First-principles data

Compound & System & Functional & Remark & Highest occupied level of the slab's upper half (relative to vacuum) [eV] & Lowest unoccupied level of the slab's upper half (relative to vacuum) [eV] \\
\hline
initially clean anatase TiO2(101) after adsorption of 7.8 HCl/nm² & cell area 1.16 nm² & HSE06//r2SCAN+rVV10 & a rebuilt layer, which a real surface needn't reach & -8.72 & -5.58 \\
4H-SiC(000-1), with one H on each top C atom, after replacing 3.1 H per nm² by Br & 0.98 nm² cell & r2SCAN+rVV10 & on the hexagonally stacked one of this polytype's two terraces; this method missed its lab check on level shifts & -5.28 & -2.47 \\